First-principles data

| compound | space group | theory | bulk modulus B [GPa] |
|---|---|---|---|
| Y$_3$Ag$_3$Ga$_8$ | Immm | PBEsol | 92 |
| YPd2Si2 | I4/mmm | r2SCAN | 142 |
| Er$_6$MnBi$_2$ | P$\bar{6}$2m | r2SCAN+rVV10 | 61 |
| MgCo$_4$P$_{12}$O$_{36}$ | P1 | r2SCAN | 83 |
| Ti$_8$C$_3$N$_4$ | C2/m | r2SCAN | 256 |
| SnIrSe | Pbca | r2SCAN | 133 |
| MgFeGaO$_4$ | Imma | r2SCAN+U | 179 |
| Li$_2$Ag$_5$Cd$_5$ | P3m1 | r2SCAN+rVV10 | 77 |